wurtzite GaN (P63mc), In on Ga's site next to Mn on Ga's site, charge +2, spin 1, about C1 symmetry, nucleus: Ga with 4 N at 1.92 to 2.05 Å, 3.19 Å from the atom with the most spin / PBEsol on HSE06 geometries / nuclear quadrupole coupling constant (NQCC) of gallium-69: 30.7 MHz / atomic spin population (Voronoi partitioning): 0.010 electrons